Simulation summary

AlPtZr in P6$_3$/mmc, No. 194 was studied in r2SCAN+SOC, where its calculated E$_{gap}$ equals 0.00 eV.
Within optB88-vdW, C$_5$HfSi$_2$W$_2$ in P3m1, No. 156 is found to have a calculated E$_{gap}$ of 0.00 eV.
HfOSe in P4/nmm, No. 129 (lattice fixed to that of HfOS) was studied in HSE, where its calculated E$_{gap}$ equals 1.17 eV.
Ba3SSe2 in Immm was studied in HSE, where its calculated E$_{gap}$ equals 2.89 eV.
Co$_4$MoZr in F$\bar{4}$3m, No. 216 was studied in LDA, where its calculated E$_{gap}$ equals 0.00 eV.
Within HSE, Ag$_3$CuTi$_2$ in P$\bar{6}$m2, No. 187 (+0.75% (11$\bar{2}$0) biaxial strain) is found to have a calculated E$_{gap}$ of 0.00 eV.
AgAsF$_4$ in P4/mmm, No. 123 was studied in TPSSh, where its calculated E$_{gap}$ equals 2.42 eV.
Within PBEsol+D3(BJ), Zn2GeSiP4 in I-4 is found to have a calculated E$_{gap}$ of 1.09 eV.
Within HSE, calcium fluoride (CaF$_2$) in Pnnm, No. 58 is found to have a calculated E$_{gap}$ of 8.91 eV. Measurements on CaF2 (Fm-3m) find a band gap of 12.5 eV.
Within HSE, Sr2GaO4 in I4/mmm is found to have a calculated E$_{gap}$ of 0.00 eV.
Within HISS, Co$_4$Ga$_3$Mn in R$\bar{3}$m, No. 166 ((0001) biaxial strain, ε$_∥$ = -3.6%, ε$_⊥$ = 0) is found to have a calculated E$_{gap}$ of 0.00 eV.
F$_6$NiZr in R$\bar{3}$m, No. 166 (lattice fixed to that of PdZrF$_6$) was studied in r²SCAN (remark: doubtful: it relaxed to a cell whose proportions differ from the given one's by over 8%), where its calculated E$_{gap}$ equals 3.41 eV.
Ba$_3$NbO$_9$SrTa in P3m1, No. 156 was studied in HISS, where its calculated E$_{gap}$ equals 5.40 eV.
CaCuSnZn$_2$ in Fmm2, No. 42 was studied in HSE, where its calculated E$_{gap}$ equals 0.00 eV.
Within LDA, InS in R-3m is found to have a calculated E$_{gap}$ of 0.55 eV. Measurements on InS (orthorhombic, Pnnm) find a band gap of 2.07 eV (4.2 K).
Within optB88-vdW, ZrCuAg2 in I-4m2 (on the lattice of ZrAuAg2) is found to have a calculated E$_{gap}$ of 0.00 eV.